Computed values

Ba2F2O2 (C2/m, No. 12) | r²SCAN+rVV10 | magnetic moment per atom: 0.00 μ_B/atom
Bi4Na2O7 (C2/c, No. 15) | GW (G0W0@HSE06) | calculated VBM–CBM gap: 4.67 eV
GdMgPd (P-62m, No. 189) | PBEsol+DMFT at 600 K with a fixed double counting, paramagnetic | DMFT gap in the paramagnetic phase: 0.0 eV | DMFT mass enhancement 1/Z: 1.00 | Sommerfeld coefficient γ per formula unit from DMFT: 5.0 mJ/(mol K²) | equal-time local moment from DMFT: 0.691 Bohr magnetons | long-lived local magnetic moment (DMFT): 0.02 Bohr magnetons
B10Ba2Pt (Pbam, No. 55), temperature: 300, bands: hse06 | Boltzmann transport at a constant relaxation time (r²SCAN's bands fitted to HSE06's, with spin-orbit coupling) | Seebeck coefficient S at 300 K and zero doping: -37 μV K⁻¹
Nb2O6SrTi2 (P4/mmm, No. 123) | the RPA on the bulk modulus (on r²SCAN's orbitals) | bulk modulus K calculated within the RPA: 189 GPa
LiSrPO4 (P61) | a learned potential, quasi-harmonic to first order, on a structure that the potential relaxed and DFT didn't | α_c (300 K, MLIP): 11.5 ppm/°C
Li3MnO6Sb (C2, No. 5) | r²SCAN+U | heat of formation: -2.04 eV per atom
Se4Sn3 (Cmmm, No. 65) | r²SCAN+rVV10 | magnetic moment per atom: 0.00 μ_B/atom